Computed values

We ran HSE06 on the complex formed by carbon on the silicon site and a nitrogen dopant on a carbon site in 4H-SiC (charge-state-specific ground-state geometry) (remark: not checked against measurements) and found that its change in formation energy at a hydrostatic volume change of -1.5% (charge +1, Fermi level at the valence band top) is -193 meV, its change in formation energy at a hydrostatic volume change of +1.5% (charge +1, Fermi level at the valence band top) is 185 meV, its change in formation energy at -2% biaxial strain in the (001) plane (charge +1, Fermi level at the valence band top) is -281 meV, its change in formation energy at +2% biaxial strain in the (001) plane (charge +1, Fermi level at the valence band top) is 351 meV, its change in formation energy at -1% strain under uniaxial stress along [100] in the most favourable orientation (charge +1, Fermi level at the valence band top) is -98 meV and its change in formation energy at +1% strain under uniaxial stress along [100] in the most favourable orientation (charge +1, Fermi level at the valence band top) is 40 meV.
When the complex formed by a barium dopant on a hafnium site and a tungsten dopant on a hafnium site in monoclinic HfO2 (charge-state-specific ground-state geometry) is calculated with HSE06 (remark: the supercell may bias an open shell's anisotropy; not checked against measurements), the change in formation energy at a hydrostatic volume change of -1.5% (charge -1, Fermi level at the valence band top) is 390 meV, the change in formation energy at a hydrostatic volume change of +1.5% (charge -1, Fermi level at the valence band top) is -384 meV, the change in formation energy at -2% biaxial strain in the (001) plane (charge -1, Fermi level at the valence band top) is 526 meV, the change in formation energy at +2% biaxial strain in the (001) plane (charge -1, Fermi level at the valence band top) is -552 meV, the change in formation energy at -1% strain under uniaxial stress along [100] (charge -1, Fermi level at the valence band top) is 135 meV and the change in formation energy at +1% strain under uniaxial stress along [100] (charge -1, Fermi level at the valence band top) is -149 meV.
When the complex formed by a lanthanum dopant on a zirconium site and a niobium dopant on a zirconium site in m-ZrO2 (charge-state-specific ground-state geometry) is calculated with HSE06 (remark: not checked against measurements), the change in formation energy at a hydrostatic volume change of -1.5% (charge 0) is 173 meV, the change in formation energy at a hydrostatic volume change of +1.5% (charge 0) is -199 meV, the change in formation energy at +2% biaxial strain in the (001) plane (charge 0) is -303 meV, the change in formation energy at -1% strain under uniaxial stress along [100] (charge 0) is 48 meV and the change in formation energy at +1% strain under uniaxial stress along [100] (charge 0) is -57 meV.
When the complex formed by a chlorine dopant on an oxygen site and a chlorine dopant on an oxygen site in cuprite Cu2O (charge-state-specific ground-state geometry) is calculated with HSE06 (remark: the supercell may bias an open shell's anisotropy; not checked against measurements), the change in formation energy at a hydrostatic volume change of -1.5% (charge +1, Fermi level at the valence band top) is 159 meV, the change in formation energy at -2% biaxial strain in the (001) plane in the most favourable orientation (charge +1, Fermi level at the valence band top) is 119 meV, the change in formation energy at -1% strain under uniaxial stress along [110] in the most favourable orientation (charge +1, Fermi level at the valence band top) is -19 meV and the change in formation energy at +1% strain under uniaxial stress along [110] in the most favourable orientation (charge +1, Fermi level at the valence band top) is -46 meV.
When the complex formed by a manganese dopant on a gallium site and a tin dopant on a gallium site in wurtzite GaN in P6_3mc, #186 (charge-state-specific ground-state geometry) is calculated with HSE06 (remark: not checked against measurements), the change in formation energy at a hydrostatic volume change of -1.5% (charge 0) is 197 meV, the change in formation energy at a hydrostatic volume change of +1.5% (charge 0) is -192 meV, the change in formation energy at -2% biaxial strain in the (001) plane (charge 0) is 392 meV, the change in formation energy at +2% biaxial strain in the (001) plane (charge 0) is -405 meV, the change in formation energy at -1% strain under uniaxial stress along [100] in the most favourable orientation (charge 0) is 60 meV and the change in formation energy at +1% strain under uniaxial stress along [100] in the most favourable orientation (charge 0) is -74 meV.
When C on Si's site next to Zn on Si's site in diamond cubic Si in Fd-3m (in its lowest form at each charge) is calculated with HSE06, the change in formation energy at a hydrostatic volume change of -1.5% (charge -2, Fermi level at the valence band top) is -212 meV, the change in formation energy at a hydrostatic volume change of +1.5% (charge -2, Fermi level at the valence band top) is 199 meV, the change in formation energy at -2% biaxial strain in the (001) plane in the most favourable orientation (charge -2, Fermi level at the valence band top) is -563 meV, the change in formation energy at +2% biaxial strain in the (001) plane in the most favourable orientation (charge -2, Fermi level at the valence band top) is -19 meV, the change in formation energy at -1% strain under uniaxial stress along [110] in the most favourable orientation (charge -2, Fermi level at the valence band top) is -239 meV and the change in formation energy at +1% strain under uniaxial stress along [110] in the most favourable orientation (charge -2, Fermi level at the valence band top) is -10 meV.
When B on Al's site next to Y on Al's site in wurtzite AlN in P63mc (in its lowest form at each charge) is calculated with HSE06 (remark: not checked against measurements), the change in formation energy at a hydrostatic volume change of -1.5% (charge +1, Fermi level at the valence band top) is 164 meV, the change in formation energy at a hydrostatic volume change of +1.5% (charge +1, Fermi level at the valence band top) is -162 meV, the change in formation energy at -2% biaxial strain in the (001) plane (charge +1, Fermi level at the valence band top) is 248 meV, the change in formation energy at +2% biaxial strain in the (001) plane (charge +1, Fermi level at the valence band top) is -318 meV, the change in formation energy at -1% strain under uniaxial stress along [100] in the most favourable orientation (charge +1, Fermi level at the valence band top) is -42 meV and the change in formation energy at +1% strain under uniaxial stress along [100] in the most favourable orientation (charge +1, Fermi level at the valence band top) is -97 meV.
When the complex formed by an arsenic dopant on a germanium site and an arsenic dopant on a germanium site in rutile GeO2 in P4_2/mnm, #136 (charge-state-specific ground-state geometry) is calculated with HSE06 (remark: the pair may not be bound; not checked against measurements), the change in formation energy at a hydrostatic volume change of -1.5% (charge +2, Fermi level at the valence band top) is -17 meV, the change in formation energy at a hydrostatic volume change of +1.5% (charge +2, Fermi level at the valence band top) is 8 meV, the change in formation energy at -2% biaxial strain in the (001) plane (charge +2, Fermi level at the valence band top) is -19 meV, the change in formation energy at +2% biaxial strain in the (001) plane (charge +2, Fermi level at the valence band top) is -111 meV, the change in formation energy at -1% strain under uniaxial stress along [100] (charge +2, Fermi level at the valence band top) is -9 meV and the change in formation energy at +1% strain under uniaxial stress along [100] (charge +2, Fermi level at the valence band top) is -20 meV.
We ran HSE06 on Ir on Ga's site in zinc-blende GaAs in F-43m (in its lowest form at each charge) and found that its change in formation energy at a hydrostatic volume change of -1.5% (charge +1, Fermi level at the valence band top) is -14 meV, its change in formation energy at a hydrostatic volume change of +1.5% (charge +1, Fermi level at the valence band top) is 15 meV, its change in formation energy at -2% biaxial strain in the (001) plane in the most favourable orientation (charge +1, Fermi level at the valence band top) is -62 meV, its change in formation energy at +2% biaxial strain in the (001) plane in the most favourable orientation (charge +1, Fermi level at the valence band top) is 89 meV, its change in formation energy at -1% strain under uniaxial stress along [110] in the most favourable orientation (charge +1, Fermi level at the valence band top) is 37 meV and its change in formation energy at +1% strain under uniaxial stress along [110] in the most favourable orientation (charge +1, Fermi level at the valence band top) is -9 meV.
We ran HSE06 on the complex formed by substitutional beryllium and substitutional oxygen in diamond (C) (charge-state-specific ground-state geometry) and found that its change in formation energy at a hydrostatic volume change of -1.5% (charge 0) is 175 meV, its change in formation energy at a hydrostatic volume change of +1.5% (charge 0) is -177 meV, its change in formation energy at -2% biaxial strain in the (001) plane in the most favourable orientation (charge 0) is 383 meV, its change in formation energy at +2% biaxial strain in the (001) plane in the most favourable orientation (charge 0) is -441 meV, its change in formation energy at -1% strain under uniaxial stress along [110] in the most favourable orientation (charge 0) is 77 meV and its change in formation energy at +1% strain under uniaxial stress along [110] in the most favourable orientation (charge 0) is -128 meV.
When S on O's site next to interstitial H in α-quartz SiO2 in P3221 (in its lowest form at each charge) is calculated with HSE06 (remark: not checked against measurements), the change in formation energy at a hydrostatic volume change of -1.5% (charge -1, Fermi level at the valence band top) is 109 meV, the change in formation energy at a hydrostatic volume change of +1.5% (charge -1, Fermi level at the valence band top) is -102 meV, the change in formation energy at -2% biaxial strain in the (001) plane (charge -1, Fermi level at the valence band top) is 282 meV, the change in formation energy at +2% biaxial strain in the (001) plane (charge -1, Fermi level at the valence band top) is -250 meV, the change in formation energy at -1% strain under uniaxial stress along [100] in the most favourable orientation (charge -1, Fermi level at the valence band top) is 38 meV and the change in formation energy at +1% strain under uniaxial stress along [100] in the most favourable orientation (charge -1, Fermi level at the valence band top) is -95 meV.
We ran HSE06 on the complex formed by a zinc dopant on a gallium site and a hydrogen interstitial in β-Ga2O3 (charge-state-specific ground-state geometry) (remark: not checked against measurements) and found that its change in formation energy at a hydrostatic volume change of -1.5% (charge 0) is 85 meV, its change in formation energy at a hydrostatic volume change of +1.5% (charge 0) is -87 meV, its change in formation energy at -2% biaxial strain in the (001) plane (charge 0) is 91 meV, its change in formation energy at +2% biaxial strain in the (001) plane (charge 0) is -132 meV, its change in formation energy at -1% strain under uniaxial stress along [100] (charge 0) is 20 meV and its change in formation energy at +1% strain under uniaxial stress along [100] (charge 0) is -20 meV.
We ran HSE06 on the complex formed by an aluminum dopant on a hafnium site and a titanium dopant on a hafnium site in ordered Hf0.5Zr0.5O2 in Pc, #7 (alloy with ordered site occupancies, energetically preferred defect structure taken separately for each charge) (remark: not checked against measurements) and found that its change in formation energy at a hydrostatic volume change of -1.5% (charge -1, Fermi level at the valence band top) is -115 meV, its change in formation energy at a hydrostatic volume change of +1.5% (charge -1, Fermi level at the valence band top) is 79 meV, its change in formation energy at -2% biaxial strain in the (001) plane (charge -1, Fermi level at the valence band top) is -260 meV, its change in formation energy at +2% biaxial strain in the (001) plane (charge -1, Fermi level at the valence band top) is -59 meV, its change in formation energy at -1% strain under uniaxial stress along [100] (charge -1, Fermi level at the valence band top) is 18 meV and its change in formation energy at +1% strain under uniaxial stress along [100] (charge -1, Fermi level at the valence band top) is -50 meV.
We ran HSE06 on the complex formed by a silicon dopant on a boron site and a silicon dopant on a boron site in zinc-blende BN (charge-state-specific ground-state geometry) (remark: not checked against measurements) and found that its change in formation energy at a hydrostatic volume change of -1.5% (charge 0) is 553 meV, its change in formation energy at a hydrostatic volume change of +1.5% (charge 0) is -538 meV, its change in formation energy at -2% biaxial strain in the (001) plane in the most favourable orientation (charge 0) is 1046 meV, its change in formation energy at +2% biaxial strain in the (001) plane in the most favourable orientation (charge 0) is -1166 meV, its change in formation energy at -1% strain under uniaxial stress along [110] in the most favourable orientation (charge 0) is 198 meV and its change in formation energy at +1% strain under uniaxial stress along [110] in the most favourable orientation (charge 0) is -323 meV.
We ran HSE06 on the complex formed by a scandium dopant on a magnesium site and a hydrogen interstitial in rock-salt MgO (charge-state-specific ground-state geometry) (remark: the pair may not be bound; not checked against measurements) and found that its change in formation energy at a hydrostatic volume change of -1.5% (charge +2, Fermi level at the valence band top) is 170 meV, its change in formation energy at a hydrostatic volume change of +1.5% (charge +2, Fermi level at the valence band top) is -165 meV, its change in formation energy at -2% biaxial strain in the (001) plane in the most favourable orientation (charge +2, Fermi level at the valence band top) is 409 meV, its change in formation energy at +2% biaxial strain in the (001) plane in the most favourable orientation (charge +2, Fermi level at the valence band top) is -254 meV, its change in formation energy at -1% strain under uniaxial stress along [110] in the most favourable orientation (charge +2, Fermi level at the valence band top) is 120 meV and its change in formation energy at +1% strain under uniaxial stress along [110] in the most favourable orientation (charge +2, Fermi level at the valence band top) is -5 meV.
We ran HSE06 on a titanium dopant on a zinc site in zinc-blende ZnSe (charge-state-specific ground-state geometry) (remark: not checked against measurements) and found that its change in formation energy at a hydrostatic volume change of -1.5% (charge +1, Fermi level at the valence band top) is 55 meV, its change in formation energy at a hydrostatic volume change of +1.5% (charge +1, Fermi level at the valence band top) is -53 meV, its change in formation energy at -2% biaxial strain in the (001) plane in the most favourable orientation (charge +1, Fermi level at the valence band top) is 90 meV, its change in formation energy at +2% biaxial strain in the (001) plane in the most favourable orientation (charge +1, Fermi level at the valence band top) is 17 meV, its change in formation energy at -1% strain under uniaxial stress along [110] in the most favourable orientation (charge +1, Fermi level at the valence band top) is 53 meV and its change in formation energy at +1% strain under uniaxial stress along [110] in the most favourable orientation (charge +1, Fermi level at the valence band top) is 6 meV.